LaCrAs2 in R-3m was studied in PBEsol (remark: without LO-TO splitting), where its highest Γ-point phonon frequency equals 239 cm^-1.

Within PBEsol, BZrN2Cl in I-4m2 (remark: without LO-TO splitting) is found to have a highest Γ-point phonon frequency of 1641 cm^-1.

Within PBEsol, Ta2WC3 in I4/mmm (remark: without LO-TO splitting) is found to have a highest Γ-point phonon frequency of 686 cm^-1.

Within PET-OMat-S (machine-learned potential), V2MoO6 in P42/mnm (remark: doubtful: it relaxed to a cell whose proportions differ from the given one's by over 8%; without LO-TO splitting) is found to have a highest Γ-point phonon frequency of 768 cm^-1.

Pt4Pd3 in Immm was studied in MACE-MPA-0 (machine-learned potential) (remark: without LO-TO splitting), where its highest Γ-point phonon frequency equals 189 cm^-1.

Within PBEsol, Mg3HfPd4 in P4/mmm (remark: without LO-TO splitting) is found to have a highest Γ-point phonon frequency of 321 cm^-1.

Within MACE-MPA-0 (machine-learned potential), La3FeAu in C2/m (remark: without LO-TO splitting) is found to have a highest Γ-point phonon frequency of 160 cm^-1.

RuNi4 in I4/m was studied in PET-OMat-S (machine-learned potential) (remark: without LO-TO splitting), where its highest Γ-point phonon frequency equals 257 cm^-1.

SrAg2AlSe4 in I222 was studied in PET-OMAD-S (machine-learned potential) (remark: without LO-TO splitting), where its highest Γ-point phonon frequency equals 345 cm^-1.

Ag3BrI2 in Imm2 was studied in PET-OMAD-S (machine-learned potential) (remark: without LO-TO splitting), where its highest Γ-point phonon frequency equals 132 cm^-1.

Within MACE-MPA-0 (machine-learned potential), K2CdCl4 in C2/m (remark: without LO-TO splitting) is found to have a highest Γ-point phonon frequency of 224 cm^-1.

Sc3RuPt2 in P4/mmm was studied in PET-OMAD-S (machine-learned potential) (remark: without LO-TO splitting), where its highest Γ-point phonon frequency equals 317 cm^-1.

Within PET-OMat-S (machine-learned potential), ZrAuGa in P63mc (remark: without LO-TO splitting) is found to have a highest Γ-point phonon frequency of 203 cm^-1.

Within PBEsol, Ca3LaGe2 in Pmc21 (remark: without LO-TO splitting) is found to have a highest Γ-point phonon frequency of 217 cm^-1.

Within PET-OMat-S (machine-learned potential), Mn2Ag2AsS6 in C2/m (remark: not the ground state; without LO-TO splitting) is found to have a highest Γ-point phonon frequency of 379 cm^-1.

Ta2V2CN3 in P3m1 was studied in PET-OMat-S (machine-learned potential) (remark: without LO-TO splitting), where its highest Γ-point phonon frequency equals 603 cm^-1.

Within MACE-MPA-0 (machine-learned potential), Sc3ZnAl3Si2 in P-62m (remark: without LO-TO splitting) is found to have a highest Γ-point phonon frequency of 332 cm^-1.

TiNiAg in I4mm was studied in MACE-MPA-0 (machine-learned potential) (remark: without LO-TO splitting), where its highest Γ-point phonon frequency equals 241 cm^-1.

BaSrPdAg in F-43m was studied in PBEsol (remark: without LO-TO splitting), where its highest Γ-point phonon frequency equals 112 cm^-1.

Within SevenNet-l3i5 (machine-learned potential), Hf6GaBi2 in P-62m (remark: doubtful: it relaxed to a cell whose proportions differ from the given one's by over 8%; without LO-TO splitting) is found to have a highest Γ-point phonon frequency of 242 cm^-1.

Al3AsSb2 in P63mc was studied in PET-MAD-S 1.6 (machine-learned potential) (remark: without LO-TO splitting), where its highest Γ-point phonon frequency equals 355 cm^-1.

Within PBEsol, Sc3Pd2Cu in P-3m1 (remark: without LO-TO splitting) is found to have a highest Γ-point phonon frequency of 243 cm^-1.

BeHg2Te3 in Cmc21 was studied in MACE-MPA-0 (machine-learned potential) (remark: without LO-TO splitting), where its highest Γ-point phonon frequency equals 438 cm^-1.

Within PBEsol, Pt7Cu5 in C2/m (remark: without LO-TO splitting) is found to have a highest Γ-point phonon frequency of 219 cm^-1.